Computed values

Calculations on an O vacancy near the interface of SiO2 on the polar faces of Al0.25Ga0.75N (5.8 Å into the amorphous SiO2 from interface 2, the N face, (000-1), of Al0.25Ga0.75N against SiO2, at a site bonded to 2 Si) with r2SCAN meta-GGA (remark: one site in one model; a metastable level in HSE06; a nearby site is lower; a lower state of another sort isn't counted; not converged with the cell's size; the same calculation in HSE06 missed its lab check) yield an ε(+2/+1) − E_VBM, Al0.25Ga0.75N of 0.66 eV. Calculations on one Kr atom in GeSe2 (amorphous) (most stable site in a single supercell, center 3.64 Å from the nearest unperturbed host atom, shortest guest–host distance d(Kr–Se) = 3.75 Å, static) with r²SCAN+rVV10 (remark: a learned potential made the glass) yield a highest harmonic frequency of the guest (host atoms fixed) of 50 cm^-1, a 2nd highest harmonic frequency from the guest-only partial Hessian of 40 cm^-1 and a 3rd highest harmonic vibrational wavenumber of the guest in the rigid glass of 30 cm^-1.